DFT results

| Formula | Case | Theory | Conduction band minimum below the vacuum level [eV] |
|---|---|---|---|
| HfSnO4 | thin film exposing the (010) face, thickness ≈ 10 Å, indexed as {110} in the underlying tetragonal cell | GGA-PBE | 5.53 |